PBEsol gives a neutral Nb vacancy in a sheet of NbS2 (36-atom cell) an E$_{vac}$ − E$_F$ of 6.09 eV.
HSE06@PBE gives alpha-lithium nitride a calculated minimum direct band gap of 2.310 eV.